At the rev-vdW-DF2 level, K3Rh3TeSe5 in Cm (remark: doubtful: it includes the strain energy of another functional's geometry) shows a mixing energy relative to KRhSe2 and KRhTe2 in the R-3m structure of 9.448 meV per atom.
At the r²SCAN+SOC level, Rh3K3Te5Se in No. 8 (remark: doubtful: it includes the strain energy of another functional's geometry) shows a mixing energy relative to KRhSe2 and KRhTe2 in the R-3m structure of 10.50 meV per atom.